First-principles data

[ωB97M-V//ωB97X-D3(BJ)] gas-phase CO elimination from FeBr₂(CO)₂⁻ yielding FeBr₂(CO)⁻ (remark: not checked against measurements): fragmentation energy at 0 K = 0.61 eV
[ωB97M-V//ωB97X-D3(BJ)] gas-phase dissociation BMe3(PH3)⁻ (in loosely held pieces) → BMe2(PH3)⁻ + CH3 (remark: not checked against measurements; the ion is at best metastable; a dipole-bound anion wouldn't show in this basis): fragmentation energy at 0 K = 3.10 eV
[ωB97M-V//ωB97X-D3(BJ)] removal of one neutral sulfur atom from gaseous GeS₂⁻ to leave GeS⁻ (remark: not checked against measurements): fragmentation energy at 0 K = 4.01 eV
[ωB97M-V//ωB97X-D3(BJ)] gas-phase dissociation SnCl3(O2CH)⁺ (rearranged) → SnCl3 + O2CH⁺ (rearranged) (remark: not checked against measurements): fragmentation energy at 0 K = 0.57 eV
[ωB97M-V//ωB97X-D3(BJ)] gas-phase dissociation Ru(CO)2(PMe3)⁺ → Ru(CO)(PMe3)⁺ + CO (remark: not checked against measurements; far from the other functionals): fragmentation energy at 0 K = 1.40 eV
[ωB97M-V//ωB97X-D3(BJ)] dissociation of gaseous SbOCl⁺ into SbCl and O⁺ (remark: not checked against measurements): fragmentation energy at 0 K = 8.24 eV
[ωB97M-V//ωB97X-D3(BJ)] the gas-phase dissociation IrO(OH)⁺ → Ir(OH) + O⁺ (remark: not checked against measurements; includes a large, rough spin-orbit shift): fragmentation energy at 0 K = 9.68 eV
[ωB97M-V//ωB97X-D3(BJ)] BFI⁻(g) → BI(g) + F⁻(g) (remark: not checked against measurements): fragmentation energy at 0 K = 4.39 eV
[ωB97M-V//ωB97X-D3(BJ)] the gas-phase dissociation MgCp(SH)⁻ → Mg(SH)⁻ + Cp (remark: not checked against measurements): fragmentation energy at 0 K = 2.33 eV
[ωB97M-V//ωB97X-D3(BJ)] the gas-phase dissociation SnMeEt⁺ → SnMe + C2H5⁺ (remark: not checked against measurements): fragmentation energy at 0 K = 2.65 eV
[ωB97M-V//ωB97X-D3(BJ)] the gas-phase dissociation AlMe2(NCO)⁻ → AlMe(NCO) + CH3⁻ (remark: not checked against measurements): fragmentation energy at 0 K = 3.90 eV
[ωB97M-V//ωB97X-D3(BJ)] the gas-phase dissociation Zr(NCO)(OMe)3⁺ → Zr(NCO)(OMe)2⁺ + OCH3 (remark: not checked against measurements): fragmentation energy at 0 K = 1.81 eV
[ωB97M-V//ωB97X-D3(BJ)] the gas-phase dissociation SnFCl2⁺ → SnCl2 + F⁺ (remark: not checked against measurements): fragmentation energy at 0 K = 11.26 eV
[ωB97M-V//ωB97X-D3(BJ)] gas-phase reaction HfF₄(OH₂)⁻ (weakly bound complex) → HfF₄⁻ + H₂O (remark: not checked against measurements): fragmentation energy at 0 K = 0.46 eV
[ωB97M-V//ωB97X-D3(BJ)] dissociation of gaseous (COF)₂⁺ into CFCFO and O⁺, parent molecule: oxalyl fluoride (remark: not checked against measurements; a ground state's spin is unsure): fragmentation energy at 0 K = 9.44 eV
[ωB97M-V//ωB97X-D3(BJ)] dissociation of gaseous CH₂ClBr⁺ into CH₂Cl and Br⁺ (remark: not checked against measurements): fragmentation energy at 0 K = 3.92 eV
[ωB97M-V//ωB97X-D3(BJ)] removal of a neutral CO fragment from Co(CO)(NO)⁺ in vacuum to leave Co(NO)⁺ (remark: not checked against measurements; unsure, as CCSD(T) disagrees; spin-contaminated): fragmentation energy at 0 K = 1.54 eV
[ωB97M-V//ωB97X-D3(BJ)] SbH₂F⁻(g) → SbH₂(g) + F⁻(g) (remark: not checked against measurements): fragmentation energy at 0 K = 1.34 eV
[ωB97M-V//ωB97X-D3(BJ)] gas-phase dissociation IrCp(OH2)⁻ (in loosely held pieces) → IrCp⁻ + H2O (remark: not checked against measurements): fragmentation energy at 0 K = 0.46 eV
[ωB97M-V//ωB97X-D3(BJ)] gas-phase dissociation InCl(OtBu)⁻ → InCl + OtBu⁻ (remark: not checked against measurements): fragmentation energy at 0 K = 2.36 eV
[ωB97M-V//ωB97X-D3(BJ)] CO⁺ formation by elimination of neutral PtBr₂(CO) from gas-phase PtBr₂(CO)₂⁺ (remark: not checked against measurements): fragmentation energy at 0 K = 6.73 eV
[ωB97M-V//ωB97X-D3(BJ)] gas-phase dissociation TeMe2⁺ → TeMe + CH3⁺ (remark: not checked against measurements): fragmentation energy at 0 K = 4.15 eV
[ωB97M-V//ωB97X-D3(BJ)] the gas-phase dissociation MgH(NHMe)⁺ → Mg(NHMe) + H⁺ (remark: not checked against measurements): fragmentation energy at 0 K = 8.81 eV
[ωB97M-V//ωB97X-D3(BJ)] gas-phase dissociation V(iPr)Cl3⁺ (rearranged) → VCl3 + iPr⁺ (remark: not checked against measurements): fragmentation energy at 0 K = 0.66 eV
[ωB97M-V//ωB97X-D3(BJ)] gas-phase reaction Os(OH)₂⁻ → Os(OH) + OH⁻ (remark: not checked against measurements; includes a large, rough spin-orbit shift): fragmentation energy at 0 K = 4.10 eV
[ωB97M-V//ωB97X-D3(BJ)] gas-phase dissociation SiCpCl3⁻ → SiCl3 + Cp⁻ (remark: not checked against measurements): fragmentation energy at 0 K = 1.84 eV
[ωB97M-V//ωB97X-D3(BJ)] reaction SiCl(NCO)⁺(g) → Si(NCO)⁺(g) + Cl(g) (remark: not checked against measurements): fragmentation energy at 0 K = 1.89 eV
[ωB97M-V//ωB97X-D3(BJ)] dissociation of gaseous HfOI⁺ into HfO and I⁺ (remark: not checked against measurements; includes a large, rough spin-orbit shift): fragmentation energy at 0 K = 5.47 eV
[ωB97M-V//ωB97X-D3(BJ)] reaction ZrCl₃I⁺(g) → ZrCl₂I⁺(g) + Cl(g) (remark: not checked against measurements): fragmentation energy at 0 K = 2.82 eV
[ωB97M-V//ωB97X-D3(BJ)] the gas-phase dissociation MoCpCl(CO)⁺ → MoCpCl + CO⁺ (remark: not checked against measurements; a ground state's spin is unsure): fragmentation energy at 0 K = 8.58 eV
[ωB97M-V//ωB97X-D3(BJ)] gas-phase dissociation FeCp(CO)2⁻ → Fe(CO)2⁻ + Cp (remark: not checked against measurements; the double hybrid and the other functionals disagree; a ground state's spin is unsure; spin-contaminated): fragmentation energy at 0 K = 3.98 eV
[ωB97M-V//ωB97X-D3(BJ)] reaction SnH(OH)₂⁺(g) → Sn(OH)₂⁺(g) + H(g) (remark: not checked against measurements): fragmentation energy at 0 K = 2.74 eV